| Formula | Symmetry | Functional | Drude plasma frequency [eV] | rms Fermi velocity ⟨v_F²⟩^(1/2) [×10⁵ m/s] | ρ0λ product [×10⁻¹⁶ Ω m²] | Lowest free-carrier plasma energy [eV] | Maximum plasma frequency [eV] | Product of bulk resistivity and mean free path (ρ0λ) along the optimal axis [×10⁻¹⁶ Ω m²] |
|---|---|---|---|---|---|---|---|---|
| orthorhombic Sr2Au3Al | Fmmm, orthorhombic | r²SCAN | 4.26 | 5.62 | 17.7 | 2.92 | 4.88 | 14.1 |